{"compound": "gallium antimonate", "space_group": "Cmmm", "method": "r²SCAN", "vibrational free energy at 50 K [meV atom⁻¹]": 76, "vibrational free energy at 100 K [meV atom⁻¹]": 75, "vibrational free energy at 200 K [meV atom⁻¹]": 68, "vibrational free energy at 298 K [meV atom⁻¹]": 55, "vibrational free energy at 600 K [meV atom⁻¹]": -20, "vibrational free energy at 1000 K [meV atom⁻¹]": -174}
{"compound": "ScFeAg2O4", "space_group": "P-3m1", "method": "r2SCAN+U", "vibrational free energy at 50 K [meV atom⁻¹]": 57, "vibrational free energy at 100 K [meV atom⁻¹]": 54, "vibrational free energy at 200 K [meV atom⁻¹]": 42, "vibrational free energy at 298 K [meV atom⁻¹]": 22, "vibrational free energy at 600 K [meV atom⁻¹]": -78, "vibrational free energy at 1000 K [meV atom⁻¹]": -267}
{"compound": "Pt2PdSrO6", "space_group": "Cmmm", "method": "r²SCAN", "vibrational free energy at 50 K [meV atom⁻¹]": 69, "vibrational free energy at 100 K [meV atom⁻¹]": 67, "vibrational free energy at 200 K [meV atom⁻¹]": 59, "vibrational free energy at 298 K [meV atom⁻¹]": 43, "vibrational free energy at 600 K [meV atom⁻¹]": -41, "vibrational free energy at 1000 K [meV atom⁻¹]": -207}
{"compound": "platinum(IV) pyrophosphate", "space_group": "P2_1/c", "method": "r²SCAN", "vibrational free energy at 50 K [meV atom⁻¹]": 98, "vibrational free energy at 100 K [meV atom⁻¹]": 97, "vibrational free energy at 200 K [meV atom⁻¹]": 91, "vibrational free energy at 298 K [meV atom⁻¹]": 79, "vibrational free energy at 600 K [meV atom⁻¹]": 11, "vibrational free energy at 1000 K [meV atom⁻¹]": -128}
{"compound": "yttrium(III) oxide", "space_group": "R-3c", "method": "r²SCAN", "vibrational free energy at 50 K [meV atom⁻¹]": 58, "vibrational free energy at 100 K [meV atom⁻¹]": 56, "vibrational free energy at 200 K [meV atom⁻¹]": 47, "vibrational free energy at 298 K [meV atom⁻¹]": 30, "vibrational free energy at 600 K [meV atom⁻¹]": -62, "vibrational free energy at 1000 K [meV atom⁻¹]": -239}
{"compound": "UNa2O2Se2", "space_group": "C2/m", "method": "r²SCAN", "vibrational free energy at 50 K [meV atom⁻¹]": 37, "vibrational free energy at 100 K [meV atom⁻¹]": 32, "vibrational free energy at 200 K [meV atom⁻¹]": 11, "vibrational free energy at 298 K [meV atom⁻¹]": -20, "vibrational free energy at 600 K [meV atom⁻¹]": -157, "vibrational free energy at 1000 K [meV atom⁻¹]": -397}
{"compound": "CaH4C4O6", "space_group": "C2221", "method": "r²SCAN", "vibrational free energy at 50 K [meV atom⁻¹]": 171, "vibrational free energy at 100 K [meV atom⁻¹]": 170, "vibrational free energy at 200 K [meV atom⁻¹]": 165, "vibrational free energy at 298 K [meV atom⁻¹]": 155, "vibrational free energy at 600 K [meV atom⁻¹]": 102, "vibrational free energy at 1000 K [meV atom⁻¹]": -9}
{"compound": "Li3SmSb2", "space_group": "P-3m1", "method": "r²SCAN", "vibrational free energy at 50 K [meV atom⁻¹]": 36, "vibrational free energy at 100 K [meV atom⁻¹]": 33, "vibrational free energy at 200 K [meV atom⁻¹]": 14, "vibrational free energy at 298 K [meV atom⁻¹]": -14, "vibrational free energy at 600 K [meV atom⁻¹]": -143, "vibrational free energy at 1000 K [meV atom⁻¹]": -373}
{"compound": "ZnSmCsTe3", "space_group": "Cmcm", "method": "r2SCAN+rVV10", "vibrational free energy at 50 K [meV atom⁻¹]": 16, "vibrational free energy at 100 K [meV atom⁻¹]": 7, "vibrational free energy at 200 K [meV atom⁻¹]": -25, "vibrational free energy at 298 K [meV atom⁻¹]": -69, "vibrational free energy at 600 K [meV atom⁻¹]": -249, "vibrational free energy at 1000 K [meV atom⁻¹]": -548}
{"compound": "Sc2MnSe4", "space_group": "C2/m", "method": "r²SCAN", "vibrational free energy at 50 K [meV atom⁻¹]": 29, "vibrational free energy at 100 K [meV atom⁻¹]": 25, "vibrational free energy at 200 K [meV atom⁻¹]": 5, "vibrational free energy at 298 K [meV atom⁻¹]": -26, "vibrational free energy at 600 K [meV atom⁻¹]": -164, "vibrational free energy at 1000 K [meV atom⁻¹]": -406}
{"compound": "Ruddlesden-Popper Mn2Sr3O7", "method": "r2SCAN+U", "vibrational free energy at 50 K [meV atom⁻¹]": 60, "vibrational free energy at 100 K [meV atom⁻¹]": 58, "vibrational free energy at 200 K [meV atom⁻¹]": 49, "vibrational free energy at 298 K [meV atom⁻¹]": 32, "vibrational free energy at 600 K [meV atom⁻¹]": -57, "vibrational free energy at 1000 K [meV atom⁻¹]": -233}
{"compound": "ferric selenate", "space_group": "R-3", "method": "r2SCAN+U", "vibrational free energy at 50 K [meV atom⁻¹]": 75, "vibrational free energy at 100 K [meV atom⁻¹]": 73, "vibrational free energy at 200 K [meV atom⁻¹]": 63, "vibrational free energy at 298 K [meV atom⁻¹]": 46, "vibrational free energy at 600 K [meV atom⁻¹]": -40, "vibrational free energy at 1000 K [meV atom⁻¹]": -208}
{"compound": "Bi2SmO4Br", "space_group": "P4/mmm", "method": "r²SCAN", "vibrational free energy at 50 K [meV atom⁻¹]": 45, "vibrational free energy at 100 K [meV atom⁻¹]": 42, "vibrational free energy at 200 K [meV atom⁻¹]": 25, "vibrational free energy at 298 K [meV atom⁻¹]": 0.0, "vibrational free energy at 600 K [meV atom⁻¹]": -118, "vibrational free energy at 1000 K [meV atom⁻¹]": -332}
{"compound": "CsCr5S8", "space_group": "C2/m", "method": "r²SCAN", "vibrational free energy at 50 K [meV atom⁻¹]": 44, "vibrational free energy at 100 K [meV atom⁻¹]": 42, "vibrational free energy at 200 K [meV atom⁻¹]": 29, "vibrational free energy at 298 K [meV atom⁻¹]": 7, "vibrational free energy at 600 K [meV atom⁻¹]": -102, "vibrational free energy at 1000 K [meV atom⁻¹]": -305}
{"compound": "Mo3FeS4", "space_group": "P-1", "method": "r²SCAN", "vibrational free energy at 50 K [meV atom⁻¹]": 46, "vibrational free energy at 100 K [meV atom⁻¹]": 44, "vibrational free energy at 200 K [meV atom⁻¹]": 32, "vibrational free energy at 298 K [meV atom⁻¹]": 11, "vibrational free energy at 600 K [meV atom⁻¹]": -94, "vibrational free energy at 1000 K [meV atom⁻¹]": -291}
{"compound": "mullite-type Mn2BiO5", "method": "r2SCAN+U", "vibrational free energy at 50 K [meV atom⁻¹]": 66, "vibrational free energy at 100 K [meV atom⁻¹]": 65, "vibrational free energy at 200 K [meV atom⁻¹]": 56, "vibrational free energy at 298 K [meV atom⁻¹]": 40, "vibrational free energy at 600 K [meV atom⁻¹]": -45, "vibrational free energy at 1000 K [meV atom⁻¹]": -213}
{"compound": "ZrCuKF7", "space_group": "Cmcm", "method": "r²SCAN", "vibrational free energy at 50 K [meV atom⁻¹]": 49, "vibrational free energy at 100 K [meV atom⁻¹]": 46, "vibrational free energy at 200 K [meV atom⁻¹]": 32, "vibrational free energy at 298 K [meV atom⁻¹]": 9, "vibrational free energy at 600 K [meV atom⁻¹]": -100, "vibrational free energy at 1000 K [meV atom⁻¹]": -303}
{"compound": "lanthanum indium oxide", "space_group": "P2_1/m", "method": "r²SCAN", "vibrational free energy at 50 K [meV atom⁻¹]": 53, "vibrational free energy at 100 K [meV atom⁻¹]": 51, "vibrational free energy at 200 K [meV atom⁻¹]": 39, "vibrational free energy at 298 K [meV atom⁻¹]": 18, "vibrational free energy at 600 K [meV atom⁻¹]": -85, "vibrational free energy at 1000 K [meV atom⁻¹]": -278}
{"compound": "Ti2CaSrGe2O10", "space_group": "P2_1", "method": "r²SCAN", "vibrational free energy at 50 K [meV atom⁻¹]": 70, "vibrational free energy at 100 K [meV atom⁻¹]": 69, "vibrational free energy at 200 K [meV atom⁻¹]": 60, "vibrational free energy at 298 K [meV atom⁻¹]": 44, "vibrational free energy at 600 K [meV atom⁻¹]": -39, "vibrational free energy at 1000 K [meV atom⁻¹]": -204}
{"compound": "ordered Mg0.5Hg0.5S", "space_group": "R3m", "method": "r²SCAN", "vibrational free energy at 50 K [meV atom⁻¹]": 35, "vibrational free energy at 100 K [meV atom⁻¹]": 29, "vibrational free energy at 200 K [meV atom⁻¹]": 8, "vibrational free energy at 298 K [meV atom⁻¹]": -23, "vibrational free energy at 600 K [meV atom⁻¹]": -161, "vibrational free energy at 1000 K [meV atom⁻¹]": -402}
{"compound": "V2B3", "space_group": "Cmcm", "method": "r²SCAN", "vibrational free energy at 50 K [meV atom⁻¹]": 96, "vibrational free energy at 100 K [meV atom⁻¹]": 96, "vibrational free energy at 200 K [meV atom⁻¹]": 93, "vibrational free energy at 298 K [meV atom⁻¹]": 85, "vibrational free energy at 600 K [meV atom⁻¹]": 29, "vibrational free energy at 1000 K [meV atom⁻¹]": -95}
{"compound": "CoHoCsSe3", "space_group": "Cmcm", "method": "r2SCAN+rVV10", "vibrational free energy at 50 K [meV atom⁻¹]": 22, "vibrational free energy at 100 K [meV atom⁻¹]": 16, "vibrational free energy at 200 K [meV atom⁻¹]": -11, "vibrational free energy at 298 K [meV atom⁻¹]": -49, "vibrational free energy at 600 K [meV atom⁻¹]": -209, "vibrational free energy at 1000 K [meV atom⁻¹]": -481}
{"compound": "Bi2Co2NbSc", "space_group": "Pmn2_1", "method": "r²SCAN", "vibrational free energy at 50 K [meV atom⁻¹]": 32, "vibrational free energy at 100 K [meV atom⁻¹]": 28, "vibrational free energy at 200 K [meV atom⁻¹]": 10, "vibrational free energy at 298 K [meV atom⁻¹]": -18, "vibrational free energy at 600 K [meV atom⁻¹]": -149, "vibrational free energy at 1000 K [meV atom⁻¹]": -382}
{"compound": "CdI2-type titanium(II) chloride", "method": "r2SCAN+U+rVV10", "vibrational free energy at 50 K [meV atom⁻¹]": 35, "vibrational free energy at 100 K [meV atom⁻¹]": 32, "vibrational free energy at 200 K [meV atom⁻¹]": 16, "vibrational free energy at 298 K [meV atom⁻¹]": -11, "vibrational free energy at 600 K [meV atom⁻¹]": -136, "vibrational free energy at 1000 K [meV atom⁻¹]": -360}
{"compound": "Co2TaB4", "space_group": "Immm", "method": "r²SCAN", "vibrational free energy at 50 K [meV atom⁻¹]": 83, "vibrational free energy at 100 K [meV atom⁻¹]": 82, "vibrational free energy at 200 K [meV atom⁻¹]": 76, "vibrational free energy at 298 K [meV atom⁻¹]": 65, "vibrational free energy at 600 K [meV atom⁻¹]": -4, "vibrational free energy at 1000 K [meV atom⁻¹]": -149}
{"compound": "durangite (NaAlAsO4F)", "method": "r²SCAN", "vibrational free energy at 50 K [meV atom⁻¹]": 77, "vibrational free energy at 100 K [meV atom⁻¹]": 76, "vibrational free energy at 200 K [meV atom⁻¹]": 69, "vibrational free energy at 298 K [meV atom⁻¹]": 55, "vibrational free energy at 600 K [meV atom⁻¹]": -22, "vibrational free energy at 1000 K [meV atom⁻¹]": -178}
{"compound": "Ta3LaO9", "space_group": "Pnma", "method": "r²SCAN", "vibrational free energy at 50 K [meV atom⁻¹]": 68, "vibrational free energy at 100 K [meV atom⁻¹]": 66, "vibrational free energy at 200 K [meV atom⁻¹]": 56, "vibrational free energy at 298 K [meV atom⁻¹]": 39, "vibrational free energy at 600 K [meV atom⁻¹]": -48, "vibrational free energy at 1000 K [meV atom⁻¹]": -219}
{"compound": "RhNaRb2H6", "space_group": "P-3m1", "method": "r²SCAN", "vibrational free energy at 50 K [meV atom⁻¹]": 122, "vibrational free energy at 100 K [meV atom⁻¹]": 119, "vibrational free energy at 200 K [meV atom⁻¹]": 106, "vibrational free energy at 298 K [meV atom⁻¹]": 88, "vibrational free energy at 600 K [meV atom⁻¹]": 5, "vibrational free energy at 1000 K [meV atom⁻¹]": -151}
{"compound": "TiCsF4", "space_group": "P4/nmm", "method": "r2SCAN+U", "vibrational free energy at 50 K [meV atom⁻¹]": 43, "vibrational free energy at 100 K [meV atom⁻¹]": 39, "vibrational free energy at 200 K [meV atom⁻¹]": 21, "vibrational free energy at 298 K [meV atom⁻¹]": -7, "vibrational free energy at 600 K [meV atom⁻¹]": -131, "vibrational free energy at 1000 K [meV atom⁻¹]": -354}
{"compound": "Ag2WS4", "space_group": "P-42m", "method": "r2SCAN+rVV10", "vibrational free energy at 50 K [meV atom⁻¹]": 36, "vibrational free energy at 100 K [meV atom⁻¹]": 30, "vibrational free energy at 200 K [meV atom⁻¹]": 8, "vibrational free energy at 298 K [meV atom⁻¹]": -24, "vibrational free energy at 600 K [meV atom⁻¹]": -162, "vibrational free energy at 1000 K [meV atom⁻¹]": -405}
{"compound": "Re3As7", "space_group": "Im-3m", "method": "r²SCAN", "vibrational free energy at 50 K [meV atom⁻¹]": 33, "vibrational free energy at 100 K [meV atom⁻¹]": 30, "vibrational free energy at 200 K [meV atom⁻¹]": 14, "vibrational free energy at 298 K [meV atom⁻¹]": -13, "vibrational free energy at 600 K [meV atom⁻¹]": -140, "vibrational free energy at 1000 K [meV atom⁻¹]": -366}
{"compound": "vacancy-ordered double perovskite cesium tin(IV) bromide", "method": "r2SCAN+rVV10", "vibrational free energy at 50 K [meV atom⁻¹]": 15, "vibrational free energy at 100 K [meV atom⁻¹]": 6, "vibrational free energy at 200 K [meV atom⁻¹]": -27, "vibrational free energy at 298 K [meV atom⁻¹]": -73, "vibrational free energy at 600 K [meV atom⁻¹]": -256, "vibrational free energy at 1000 K [meV atom⁻¹]": -560}